The O vacancy next to the O vacancy (V_O–V_O) in monoclinic InGaZnO4 (P2/m) (ordered cations, ground-state configuration in each charge state) was studied in r2SCAN meta-GGA (remark: not checked against measurements), where its lowest eigenvalue of the elastic dipole tensor in charge state +2, with the Fermi level at the VBM (positive for lattice expansion) equals -7.2 eV, its elastic dipole tensor, middle principal component, q = +2, EF at VBM, positive if the defect expands the lattice equals 7.0 eV and its maximum eigenvalue of the elastic dipole tensor Pij for q = +2 and EF = E_VBM (positive = expansive) equals 14.5 eV.

Within r2SCAN+rVV10, AlMeCl2 adsorbed on Si(100)-(2×1), with one OH and one H on each dimer, and every OH on the same side of the row (coverage 0.85 per nm², intact) is found to have a shortest bond from adsorbate Al to surface O of 1.86 angstrom, a shortest H-bond distance r(H···Cl), surface O-H donor of 2.35 angstrom, a maximum change in Al–Cl bond length upon adsorption of 0.078 angstrom, a maximum change in Al–C bond length upon adsorption of 0.010 angstrom and a maximum change in C–H bond length upon adsorption of 0.004 angstrom.

Within HSE06 (partly with r2SCAN force constants) + T-matrix and Boltzmann transport, W on In's site in bixbyite In2O3 (Ia-3) (C2-symmetric In site, charge +3, no free-carrier scattering) (remark: the same calculation in r2SCAN missed its lab check on dopants that give free carriers; the defect's scattering is probably a little low) is found to have a kL (300 K, defect conc. 1e17 cm⁻³) of 12.8 W/m·K, a phonon thermal conductivity at 300 K and a defect density of 1 × 10¹⁸ cm⁻³ of 12.7 W/m·K, a κph (T = 300 K, n_def = 1 × 10¹⁹ cm⁻³) of 12.3 W/m·K, a lattice thermal conductivity at 300 K for a defect concentration of 1 × 10²⁰ cm⁻³ of 10.0 W/m·K and a κL at 300 K with 1 × 10²¹ defects/cm³ of 5.69 W/m·K.

A Si dopant on a Hf site next to the O vacancy (Si_Hf–V_O) in monoclinic HfO2 (charge -2, on the O site with 3 Hf at 2.04 to 2.14 Å, atom: Si with 2 O at 1.76 to 1.79 Å and 1 Hf at 2.81 Å, part of the defect) was studied in HSE06 ΔSCF on r2SCAN geometries (remark: such values missed their lab check; the frozen core may make Si's shifts 10 to 20% too large), where its Si 2p core-level shift with respect to Si_Hf in the 0 charge state equals -4.33 eV.